Computed values

When a substitutional Pb impurity at the Tl site (PbTl) in Li2Tl (Cmcm) (1 in every 12 substituted) is calculated with DFT-HSE06 (remark: doubtful: it includes the strain energy of another functional's geometry), the substitutional energy is -0.35 eV.
We ran r²SCAN+D3(BJ)-ATM on the Ti4InSbN2(11-20) surface (P-6m2) (6.3 Å thick film) and found that its electron work function is 3.71 eV.
When a sheet of Hf2TiSe4Te2 (Cm) (1 layer) is calculated with rVV10, the ΔH_f is -0.93 eV per atom.
When the B2 GdCu(110) surface (7.3 Å thick film) is calculated with DFT-r2SCAN, the calculated bandgap energy is 0.00 eV.
When Ti4Fe3RuAl8 (P-43m) is calculated with SCAN (remark: doubtful: it includes the strain energy of another functional's geometry), the TiRuAl2–TiFeAl2 mixing energy (F-43m endmembers as reference) is 1.133 meV/atom.
When the neutral Hf vacancy (VHf) in Cr4Hf2Ge5 (Ibam) (pure-element reservoirs, 44-atom supercell) is calculated with MACE-MPA-0 (machine-learned potential), the formation energy is 2.32 eV.
When the FeCo3Ge(010) surface (Cmcm) (14.1 Å thick film) is calculated with PBEsol+DMFT, the maximum PM-phase persistent d-shell moment is 2.453 μB and the max. d-shell μ_inst is 2.683 μB.
We ran revTPSS on Nb2WSi2 (P4/mbm) and found that its average DOS within approximately ±0.4 eV of the Fermi level is 0.588 states/eV per atom.
We ran DFT-r2SCAN on CsTiTe2 (C2/c) and found that its calculated bandgap energy is 0.90 eV.
When a 2D sheet of In2Te5 (diindium pentatelluride) (C2/m) (1 monolayer) is calculated with r²SCAN+D3(BJ)-ATM, the calculated bandgap energy is 1.37 eV.
When the Cd4HgSe5(100) surface (I-4m2) (4.3 Å thick film) is calculated with HSEsol, the electron affinity χ is 3.75 eV.
We ran HSE06+D3(BJ) on Bi substituting for S (site 4 of 4) in WVS2Se2 (P1) (1 in 8) (remark: doubtful: the cells may differ in a second way, such as a distortion that only some of them made, so their differences needn't come from the stated change) and found that its substitutional energy is 2.29 eV.